Calculated properties

We ran HSE06 on r2SCAN geometries on a Zn atom (bonded to 4 O; 3.46 Å from the defect) at an O vacancy (charge 0; the missing O was bonded to 1 In and 2 Zn; nearest metals Zn at 1.4 Å, In at 1.7 Å, Zn at 1.8 Å, In at 3.2 Å and Zn at 3.5 Å) in amorphous InGaZnO4 cooled from the melt at 270 K/ps (remark: such values missed their lab check; a learned potential made the glass; the structure isn't a minimum in HSE06; the sign means little, as η is near 1) and found that its quadrupole coupling C_Q of ⁶⁷Zn is -17.5 MHz.